{"compound": "Ca2BiF", "space_group": "P21/c, no. 14", "method": "DFT (PBEsol)", "hole eff. mass (directional harmonic avg.) [mₑ]": 0.249, "Hill-averaged shear modulus G_H [GPa]": 22.45, "VRH Young's modulus [GPa]": 57.14, "isotropic Poisson ratio (VRH)": 0.272, "polycrystalline longitudinal sound velocity [km s⁻¹]": 3.795}
{"compound": "Ag3AuHg4S4", "space_group": "P-1, no. 2", "method": "DFT (r2SCAN)", "remark": "doubtful", "hole eff. mass (directional harmonic avg.) [mₑ]": 0.495}
{"compound": "Sc4Si3GeO14", "space_group": "R-3m, no. 166", "method": "DFT (PBEsol)", "hole eff. mass (directional harmonic avg.) [mₑ]": 1.466, "median optical excitation energy [eV]": 8.569, "alloy formation enthalpy from the Fd-3m parent compounds Sc2Si2O7 and Sc2Ge2O7 [meV per atom]": 1.780}
{"compound": "CaPb2O2Cl2", "space_group": "C2/m, no. 12", "system": "two-dimensional structure, 2L", "method": "vdW-DF2", "hole eff. mass (directional harmonic avg.) [mₑ]": 2.946}
{"compound": "Ag3LaGa2O6", "space_group": "C2/m, no. 12", "method": "DFT (r2SCAN)", "remark": "doubtful", "hole eff. mass (directional harmonic avg.) [mₑ]": 1.486}
{"compound": "MoWS2Se2", "space_group": "P2/m, no. 10", "method": "DFT (LDA)", "hole eff. mass (directional harmonic avg.) [mₑ]": 0.900}
{"compound": "Ca2CrSbO6", "space_group": "P21/c, no. 14", "method": "DFT (PBEsol)", "remark": "doubtful", "hole eff. mass (directional harmonic avg.) [mₑ]": 2.443}
{"compound": "Os2SiGe", "space_group": "P21, no. 4", "method": "DFT (PBEsol)", "remark": "doubtful", "hole eff. mass (directional harmonic avg.) [mₑ]": 1.014}
{"compound": "Ba2Bi2O2Te3", "space_group": "C2/m", "method": "optPBE-vdW", "hole eff. mass (directional harmonic avg.) [mₑ]": 0.345}
{"compound": "KLiTa2O6", "space_group": "R3, no. 146", "method": "DFT (LDA)", "remark": "doubtful", "hole eff. mass (directional harmonic avg.) [mₑ]": 2.183}
{"compound": "BeZnTeSe", "space_group": "Pmc21, no. 26", "method": "PBEsol+D3(BJ)", "hole eff. mass (directional harmonic avg.) [mₑ]": 0.372}
{"compound": "Cd2Si2As3P", "space_group": "C2, no. 5", "method": "r²SCAN+D4", "hole eff. mass (directional harmonic avg.) [mₑ]": 0.195}
{"compound": "CdHg2Zn2Te5", "space_group": "C2", "method": "DFT (PBEsol)", "remark": "doubtful: the gap is so narrow that the bands may be inverted", "hole eff. mass (directional harmonic avg.) [mₑ]": 0.060}
{"compound": "WMo2S5Te", "space_group": "Cm, no. 8", "method": "DFT (r2SCAN)", "hole eff. mass (directional harmonic avg.) [mₑ]": 0.844}
{"compound": "KMgAgSe2", "space_group": "P2/c, no. 13", "method": "DFT (PBEsol)", "hole eff. mass (directional harmonic avg.) [mₑ]": 0.575, "Hill-averaged shear modulus G_H [GPa]": 4.99, "VRH Young's modulus [GPa]": 13.75, "maximum zone-centre vibrational frequency of the computational cell [cm^-1]": 339.1, "isotropic Poisson ratio (VRH)": 0.378}
{"compound": "InAl2Ga3Se5S", "space_group": "Cm, no. 8", "method": "DFT (LDA)", "hole eff. mass (directional harmonic avg.) [mₑ]": 0.300}
{"compound": "Na2SnI3Cl", "space_group": "Amm2, no. 38", "method": "DFT (PBEsol)", "hole eff. mass (directional harmonic avg.) [mₑ]": 1.107, "Hill-averaged shear modulus G_H [GPa]": 7.04, "VRH Young's modulus [GPa]": 17.87, "maximum zone-centre vibrational frequency of the computational cell [cm^-1]": 170.3, "alloy formation enthalpy from the Cmmm parent compounds Na2SnI4 and Na2SnCl4 [meV per atom]": 12.18, "isotropic Poisson ratio (VRH)": 0.270}
{"compound": "Sr5N2S2", "space_group": "C2/m", "method": "GLLB-SC", "remark": "doubtful", "hole eff. mass (directional harmonic avg.) [mₑ]": 2.892}
{"compound": "Cu4C4N4TeSeS2", "space_group": "Cm", "method": "hybrid DFT (HSE06)", "hole eff. mass (directional harmonic avg.) [mₑ]": 0.557, "alloy formation enthalpy from the Pm parent compounds Cu2C2N2SeS and Cu2C2N2TeS [meV per atom]": 1.441}
{"compound": "Ga7BIn4P8As4", "space_group": "Fmm2, no. 42", "method": "DFT (PBEsol)", "hole eff. mass (directional harmonic avg.) [mₑ]": 0.147, "alloy formation enthalpy from the Pmm2 parent compounds Ga2InP2As and B2InP2As [meV per atom]": 15.91}
{"compound": "Cu2ZrS3", "space_group": "C2/m", "method": "DFT (r2SCAN)", "remark": "doubtful", "hole eff. mass (directional harmonic avg.) [mₑ]": 1.075}
{"compound": "Ti2Ru3BiAs", "space_group": "Cm, no. 8", "method": "DFT (r2SCAN)", "hole eff. mass (directional harmonic avg.) [mₑ]": 0.522}
{"compound": "SrAu2SiSe4", "space_group": "I222, no. 23", "method": "SCAN+rVV10", "hole eff. mass (directional harmonic avg.) [mₑ]": 0.561}
{"compound": "MgSnSi2O6", "space_group": "R3, no. 146", "method": "r²SCAN-L", "hole eff. mass (directional harmonic avg.) [mₑ]": 1.360}
{"compound": "HfZr2Pt2Se10", "space_group": "C2/m, no. 12", "method": "r²SCAN+D3(BJ)", "hole eff. mass (directional harmonic avg.) [mₑ]": 0.573, "alloy formation enthalpy from the C2/m parent compounds Hf3Pt2Se10 and Zr3Pt2Se10 [meV per atom]": 0.905}
{"compound": "Hg2AlGa3Se4Te4", "space_group": "C2, no. 5", "method": "DFT (r2SCAN)", "hole eff. mass (directional harmonic avg.) [mₑ]": 0.267, "alloy formation enthalpy from the C2 parent compounds HgGa2Se2Te2 and HgAl2Se2Te2 [meV per atom]": 0.958}
{"compound": "CsTl4I5", "space_group": "Immm, no. 71", "method": "DFT (r2SCAN)", "remark": "doubtful", "hole eff. mass (directional harmonic avg.) [mₑ]": 0.762}
{"compound": "MgZnHg4Se6", "space_group": "Cm", "method": "DFT (r2SCAN)", "remark": "doubtful: the gap is so narrow that the bands may be inverted", "hole eff. mass (directional harmonic avg.) [mₑ]": 0.077}
{"compound": "Cs2AuMnBr6", "space_group": "I4/mmm, no. 139", "method": "DFT (r2SCAN)", "hole eff. mass (directional harmonic avg.) [mₑ]": 0.260, "largest atomic spin magnetic moment [μ_B]": 4.024}
{"compound": "TlNbOF4", "space_group": "C2, no. 5", "method": "HISS", "remark": "doubtful", "hole eff. mass (directional harmonic avg.) [mₑ]": 1.615}
{"compound": "magnesium pyrovanadate", "space_group": "C2/m, no. 12", "method": "MS1", "hole eff. mass (directional harmonic avg.) [mₑ]": 2.467}
{"compound": "MgCd4S3TeSe", "space_group": "Pm, no. 6", "method": "GLLB-SC", "hole eff. mass (directional harmonic avg.) [mₑ]": 0.416}